cubic HoOH in F$\bar{4}$3m, #216 / PBEsol / net magnetic moment 1.33 μB/atom
tetragonal Cr$_{2}$Ru$_{2}$Fe$_{2}$InGa in P$\bar{4}$m2, #115, 1:1 superlattice / optB86b-vdW / net magnetic moment 0.27 μB/atom